Calculated properties

With transition-state theory on HSE06-D3(BJ)//r2SCAN+rVV10, we obtain for the reaction O-[C3H9Si]* + Hf(OtBu)4 → O-Hf(OtBu)3* + [C3H9Si]OtBu (Hf(OtBu)4 = tetrakis(tert-butoxo)hafnium) at a full inhibitor layer of (dimethylamino)trimethylsilane (bound by SiMe3(NMe2) + H* → SiC3H9* + C2H7N; 2.5 per nm²), less one molecule per cell, on amorphous HfO2 with 6.7 OH per nm² (1.19 nm² cell, gas at 10 Pa) (remark: not checked against measurements; an unconfirmed saddle; crowded by its periodic images; one patch of a glass that a learned potential made; the separated products may be too high; with estimated vibrations) a log10 of the net turnover frequency in s⁻¹ at 150 °C, neglecting competing reactions of -17.0, a log10 of the net turnover frequency in s⁻¹ at 250 °C, neglecting competing reactions of -15.3 and a log10 of the net turnover frequency in s⁻¹ at 350 °C, neglecting competing reactions of -14.1.
With optB88-vdW//rev-vdW-DF2, we obtain for tetragonal Ni3P (remark: not checked against measurements) a harmonic Gibbs free energy of formation at 200 °C from solid Ni and black phosphorus of -0.401 eV per atom, a harmonic Gibbs free energy of formation at 300 °C from solid Ni and black phosphorus of -0.402 eV per atom and a harmonic Gibbs free energy of formation at 400 °C from solid Ni and black phosphorus of -0.403 eV per atom.
With optB88-vdW//r2SCAN+rVV10, we obtain for the reaction aniline → NHPh* + H* (by N-H scission, with further changes of bonds) on bare (001) face of TiSi2 in the C54 structure (Strukturbericht notation) (lateral cell area: 1.57 nm²) (remark: r2SCAN+rVV10 missed its lab check on barriers; other bonds change too; the slab has a lower form) an E_TS − E(separated reactants) of -0.70 eV.
With RPBE on r2SCAN geometries, we obtain for a Ge-for-Ta substitution in cubic TaC in Fm-3m, no. 225 (remark: not checked against measurements) a dissolution energy of Ge with elemental bulk Ge and Ta as reference states of 4.49 eV.
Calculations on an O atom (bonded to 2 Ga and 2 Zn; 3.79 Å from the defect) at an O vacancy holding two H (charge +2; as one H on metal and a hydroxyl; the missing O was bonded to 2 In, 1 Ga and 1 Zn; nearest metals Ga at 1.7 Å, In at 2.2 Å, Zn at 2.6 Å, In at 2.7 Å and Ga at 3.7 Å) in amorphous oxide with a metal composition of In:Ga:Zn = 1:3:2 with LAK on r2SCAN geometries (remark: such values missed their lab check; a learned potential made the glass) yield a ¹⁷O C_Q of 2.74 MHz.
With rev-vdW-DF2, we obtain for the surface reaction Ir(cyclo[C(CH2)CHCHCHCH])(chd)(ads) → Ir(chd)(ads) + cyclo[C(CH2)CHCHCHCH](ads) on Ir(211) (chd: 1,3-cyclohexadiene) (remark: this method missed its lab check; a pose with a barely broken bond is lower; an earlier saddle may be higher) an energy barrier for the surface reaction from the adsorbed initial state of 0.14 eV.
Calculations on a cluster of 6 Cu atoms on a single layer of 1T-HfS2 (lowest-energy structure found, unreacted with the surface) with HSE06+D3(BJ)//r2SCAN+rVV10 (remark: the same calculation in r2SCAN+rVV10 missed its lab check; the program warned about an electronic state) yield a per-atom dissociation energy of the supported cluster into isolated adatoms of -0.05 eV, an E_bind per atom, free-atom reference (positive = stable) of 2.38 eV and an energy cost of dividing into two surface-bound clusters with 4 and 2 atoms of 0.67 eV.
With r2SCAN ΔSCF on HSE06 geometries, we obtain for a Hf atom (bonded to 4 O at 1.95 to 2.01 Å and 1 F at 2.30 Å; bonded to the added F; 1.4 Å into the amorphous HfO2 from the interface) at an O vacancy with added F (charge +1; 0.8 Å into the amorphous InGaZnO4 from the interface) in a stack of amorphous HfO2 on amorphous InGaZnO4 (remark: atoms' shifts narrowly missed their lab check; one small model of the interface; includes a wider rearrangement of the stack; atoms move off their sites; the frozen core made Hf's shifts 21% too large in test molecules) a core-level shift (CLS) of Hf 4f from its mean binding energy inside the pristine (defect-free) amorphous HfO2 of 0.39 eV.